Calculated properties

Cd3 Hg1 Se4 [P-43m, #215], As-for-Se substitution by r2SCAN+rVV10, against HSE06's band edges -> deepest defect transition level, from the nearer of the VBM and CBM 0.47 eV, dopant acceptor ionisation energy from the valence-band edge 0.47 eV
SrSc2O4 [Cmcm], Mg on Sc's site by r2SCAN, against HSE06's band edges -> deepest defect transition level, from the nearer of the VBM and CBM 1.26 eV, acceptor level position above Ev 1.26 eV
BeSiAs2 [P-4m2], interstitial H by r2SCAN+rVV10, against HSE06's band edges -> deepest defect transition level, from the nearer of the VBM and CBM 0.53 eV, donor ionisation energy (EC − ED) 0.53 eV, acceptor level position above Ev 0.76 eV, formation energy of H_i⁺ at the VBM 1.35 eV
Be1 Te1 [P6_3mc, #186], H interstitial defect by r2SCAN+rVV10, against HSE06's band edges -> deepest defect transition level, from the nearer of the VBM and CBM 0.73 eV, donor ionisation energy (EC − ED) 2.15 eV, acceptor level position above Ev 0.73 eV, formation energy of H_i⁺ at the VBM 1.66 eV
CuAu-ordered Ga2SbAs [P-4m2], interstitial H by r2SCAN+rVV10, against HSE06's band edges -> deepest defect transition level, from the nearer of the VBM and CBM 0.17 eV, donor ionisation energy (EC − ED) 0.17 eV, acceptor level position above Ev 0.49 eV, formation energy of H_i⁺ at the VBM 1.53 eV
Zn3In3Al4SnSbN12 [P1], N vacancy by r2SCAN, against HSE06's band edges -> deepest defect transition level, from the nearer of the VBM and CBM 0.35 eV
B1 Be4 P1 S4 [R3m, #160], Li-for-Be substitution by a hydrogen-like model (on r2SCAN's band mass) (remark: a hydrogen-like estimate) -> deepest defect transition level, from the nearer of the VBM and CBM 0.17 eV, dopant acceptor ionisation energy from the valence-band edge 0.17 eV
Cd4TeS3 [R3m], interstitial H by r2SCAN+rVV10, against HSE06's band edges -> deepest defect transition level, from the nearer of the VBM and CBM 0.05 eV, donor ionisation energy (EC − ED) 0.05 eV, acceptor level position above Ev 0.62 eV, formation energy of H_i⁺ at the VBM 1.35 eV
chalcopyrite MgSnAs2 [I-42d, #122], H interstitial defect by r2SCAN+rVV10, against HSE06's band edges -> deepest defect transition level, from the nearer of the VBM and CBM 0.25 eV, donor ionisation energy (EC − ED) 0.25 eV, acceptor level position above Ev 1.05 eV, formation energy of H_i⁺ at the VBM 0.79 eV
Se3 Ti1 [P2_1/m, #11], H interstitial defect by r2SCAN+rVV10, against HSE06's band edges -> deepest defect transition level, from the nearer of the VBM and CBM 0.12 eV, donor ionisation energy (EC − ED) 0.12 eV, acceptor level position above Ev 0.40 eV, formation energy of H_i⁺ at the VBM 1.38 eV
Ba4 Hf1 O12 Pt2 Ti1 [P-3m1, #164], K-for-Ba substitution by r2SCAN+rVV10, against HSE06's band edges -> deepest defect transition level, from the nearer of the VBM and CBM 0.43 eV, dopant acceptor ionisation energy from the valence-band edge 0.43 eV
Cl1 Ho1 Se1 [Pmmn, #59], Ca-for-Ho substitution by r2SCAN+rVV10, against HSE06's band edges (remark: 4f levels left out) -> deepest defect transition level, from the nearer of the VBM and CBM 0.52 eV, acceptor level position above Ev 0.52 eV
Bi1 Ca3 I3 [Pm-3m, #221], H interstitial defect by r2SCAN+rVV10, against HSE06's band edges -> deepest defect transition level, from the nearer of the VBM and CBM 0.79 eV, donor ionisation energy (EC − ED) 1.21 eV, acceptor level position above Ev 0.79 eV
Be1 Cu1 In1 Mg1 Te4 [I-4, #82], H interstitial defect by r2SCAN+rVV10, against HSE06's band edges -> deepest defect transition level, from the nearer of the VBM and CBM 0.67 eV, donor ionisation energy (EC − ED) 0.87 eV, acceptor level position above Ev 0.67 eV, formation energy of H_i⁺ at the VBM 1.14 eV
As2 Ge1 Sb2 Si1 [Pnma, #62], H interstitial defect by r2SCAN+rVV10, against HSE06's band edges -> deepest defect transition level, from the nearer of the VBM and CBM 0.51 eV, donor ionisation energy (EC − ED) 0.51 eV, acceptor level position above Ev 0.77 eV, formation energy of H_i⁺ at the VBM 0.79 eV
Cu4 S4 Ti1 [I-42m, #121], P-for-S substitution by r2SCAN, against HSE06's band edges -> deepest defect transition level, from the nearer of the VBM and CBM 0.96 eV, acceptor level position above Ev 0.96 eV, defect capture barrier Eb (classical) 0.95 eV, E_peak of the acceptor emission 1.16 eV
PbTiI6 [P-1], interstitial H by r2SCAN+rVV10, against HSE06's band edges -> deepest defect transition level, from the nearer of the VBM and CBM 0.32 eV, donor ionisation energy (EC − ED) 0.32 eV, acceptor level position above Ev 1.38 eV
Ag12 S18 Sn1 Ti5 [P2_1, #4], Cl-for-S substitution by r2SCAN+rVV10, against HSE06's band edges -> deepest defect transition level, from the nearer of the VBM and CBM 0.07 eV, depth of the impurity donor level below the bottom of the conduction band 0.07 eV
Be3 Cd4 S8 Zn1 [Pc, #7], Na-for-Cd substitution by r2SCAN+rVV10, against HSE06's band edges -> deepest defect transition level, from the nearer of the VBM and CBM 0.47 eV, dopant acceptor ionisation energy from the valence-band edge 0.47 eV
Be1 C1 N2 [I-4m2, #119], Li-for-Be substitution by r2SCAN, against HSE06's band edges -> deepest defect transition level, from the nearer of the VBM and CBM 1.01 eV, acceptor level position above Ev 1.01 eV, defect capture barrier Eb (classical) 6.11 eV, E_peak of the acceptor emission 3.49 eV
C2 K1 O6 Sc1 [R-3c, #167], B-for-C substitution by r2SCAN, against HSE06's band edges -> deepest defect transition level, from the nearer of the VBM and CBM 2.09 eV, acceptor level position above Ev 2.09 eV
olivine-type Ca2SnS4, Na-for-Ca substitution by r2SCAN+rVV10, against HSE06's band edges -> deepest defect transition level, from the nearer of the VBM and CBM 0.81 eV, dopant acceptor ionisation energy from the valence-band edge 0.81 eV
Ca3 O1 Si1 [Pnma, #62], Ag-for-Ca substitution by a hydrogen-like model (on r2SCAN's band mass) (remark: a hydrogen-like estimate) -> deepest defect transition level, from the nearer of the VBM and CBM 0.00 eV, Ag acceptor binding energy measured from the VBM 0.00 eV
Be4 Cd1 Te5 [P-4m2, #115], H interstitial defect by r2SCAN+rVV10, against HSE06's band edges -> deepest defect transition level, from the nearer of the VBM and CBM 0.58 eV, donor ionisation energy (EC − ED) 1.72 eV, acceptor level position above Ev 0.58 eV, formation energy of H_i⁺ at the VBM 1.42 eV